First-principles data

PBEsol run on cadmium bromide (CdBr₂), neutral cadmium vacancy in a sheet, 36-atom host supercell, Br-rich regime (remark: doubtful: it includes the strain energy of another functional's geometry) finished: ΔEf = 1.76 eV
HSE06@PBE run on GaAlSb₂ (space group R3m) finished: calculated direct gap Eg,dir = 0.628 eV
PBEsol run on C11b molybdenum disilicide, (001)-oriented surface, film thickness 3.9 Å finished: mean density of states in a window of roughly ±0.2 eV centred on EF = 1.255 states/eV per atom
r2SCAN run on In3AlAs3Bi (space group Amm2) finished: lattice parameter a = 4.344 angstrom, unit-cell edge length b = 8.732 angstrom, c = 12.35 angstrom
PBEsol run on PbSnTe₂ (space group P4/mmm), (110)-oriented surface, film thickness 6.4 Å finished: ionization energy = 4.14 eV
PBE run on TiMoGe₂ (space group P6̄m2), (010)-oriented surface, film thickness 7.6 Å finished: mean density of states in a window of roughly ±0.2 eV centred on EF = 0.855 states/eV per atom
PBE run on HfSnS₄ (space group P3̄m1) finished: calculated widest DOS gap near the Fermi level EF = 0.895 eV, calculated highest occupied to lowest unoccupied eigenvalue gap = 0.895 eV
PBEsol run on LiInAsCl (space group R3m), selenium replacing chlorine, 1 out of 7 (remark: doubtful) finished: total spin magnetic moment of the cell = 0.003 μ_B, largest local magnetic moment (spin contribution) = 0.000 μ_B